Computed values

According to HSE06, the Cu–Sn complex (Cuᵢ–Sn_Hf) in monoclinic hafnium(IV) oxide [P2₁/c] (minimum-energy configuration at every charge state) (remark: the supercell may bias an open shell's anisotropy; not checked against measurements) has a transition level above the valence band top at a hydrostatic volume change of -1.5% (+2/+1) of 2.459 eV, a transition level above the valence band top at a hydrostatic volume change of +1.5% (+2/+1) of 2.464 eV, a transition level above the valence band top at -2% biaxial strain in the (001) plane (+2/+1) of 2.388 eV, a transition level above the valence band top at +2% biaxial strain in the (001) plane (+2/+1) of 2.531 eV, a transition level above the valence band top at -1% strain under uniaxial stress along [100] (+2/+1) of 2.444 eV and a transition level above the valence band top at +1% strain under uniaxial stress along [100] (+2/+1) of 2.479 eV. At the HSE06 level, Al on Zr's site next to Ga on Zr's site in monoclinic ZrO2 [P21/c] (in its lowest form at each charge) (remark: its two charges lie on unlike sites or axes; not checked against measurements) shows a transition level above the valence band top at a hydrostatic volume change of -1.5% (0/-2) of 1.676 eV, a transition level above the valence band top at a hydrostatic volume change of +1.5% (0/-2) of 1.685 eV, a transition level above the valence band top at -2% biaxial strain in the (001) plane (0/-2) of 1.763 eV, a transition level above the valence band top at +2% biaxial strain in the (001) plane (0/-2) of 1.653 eV, a transition level above the valence band top at -1% strain under uniaxial stress along [100] (0/-2) of 1.721 eV and a transition level above the valence band top at +1% strain under uniaxial stress along [100] (0/-2) of 1.631 eV.